Within r2SCAN, the (0001) facet of tantalum beryllium boride TaBeB (P6_3/mmc) is found to have an E_surf of 3.97 J/m².
the lanthanum zinc nickel sulfide La2ZnNiS6 (Pmc2_1) was studied in r2SCAN+rVV10, where its ΔEf equals -1.46 eV/atom.
AgCu2PO4 (P2/c) was studied in r2SCAN+rVV10, where its mass per unit volume equals 5.39 g/cm3, its formation energy ΔEcp relative to the most competing phases equals 112 meV atom⁻¹ and its E_coh per atom equals 4.57 eV/atom.
Within r2SCAN, Ca3TeSe2 (P-3m1) is found to have a mass per unit volume of 3.99 g/cm3, a formation energy ΔEcp relative to the most competing phases of 18 meV atom⁻¹ and an E_coh per atom of 4.44 eV/atom.
Within PBEsol, intermetallic YCo2Cu (R-3m) is found to have a shear modulus of 50 GPa and a modulus of elasticity in tension of 134 GPa.
the strontium aluminum sulfide Sr2AlS3 (Pmc2_1) was studied in r2SCAN, where its mass per unit volume equals 3.16 g/cm3, its formation energy ΔEcp relative to the most competing phases equals 212 meV atom⁻¹ and its E_coh per atom equals 4.49 eV/atom.
Within r2SCAN, LuGa3O6 (Pna21) is found to have a volume of 11.0 Å3/atom.
Within r2SCAN, the barium calcium ruthenium antimonide Ba2CaRuSb3 (Cmcm) is found to have a net magnetic moment μ of 0.00 Bohr magnetons per atom.
Ti2CrSn4 (C2/m) was studied in r2SCAN, where its mass per unit volume equals 6.55 g/cm3, its formation energy ΔEcp relative to the most competing phases equals 114 meV atom⁻¹, its E_coh per atom equals 3.80 eV/atom and its electronic density of states at the Fermi level N(EF) equals 0.42 per eV per atom.
Within r2SCAN+U, the nickel hafnium oxide NiHf2O5 (C2/m) is found to have a maximum local magnetic moment of 1.66 Bohr magnetons, a μ_0M_s of 0.05 T and an energetic preference for ferromagnetism over the lowest-lying alternative ordering of -83 meV per magnetic atom.
In the lab, MnB2 (AlB2 type, P6/mmm) shows a saturation moment per atom of 0.0833 μB (bulk magnetic measurements). Within r2SCAN, manganese diboride (MnB2) (R-3m) is found to have a net magnetic moment μ of 0.00 Bohr magnetons per atom.
Within r2SCAN+rVV10, the zirconium molybdenum selenide Zr3Mo4Se14 (P312) is found to have a mass per unit volume of 5.85 g/cm3, a formation energy ΔEcp relative to the most competing phases of 15 meV atom⁻¹ and an E_coh per atom of 4.89 eV/atom.